r2SCAN+rVV10 gives SrPr2Sc2O7 (space group Cmc21) a CB to CB+1 separation ΔE at the CBM k-point of 0.28 eV, a smallest energy separation to the next band among states near the valence band maximum of 0.00 eV, a minimum eigenvalue of the hole effective-mass tensor of 0.97 mₑ, a largest principal effective mass of holes of 12.9 mₑ, a depth of the highest opposite-spin valence state below the valence band maximum of 0.00 eV and a separation ΔE between the top valence band and the next lower band at the hole band edge of 0.05 eV. r2SCAN+D4 gives antimony selenobromide (SbSeBr) (space group P321, trigonal) a cell volume per atom of 31.8 A^3/atom.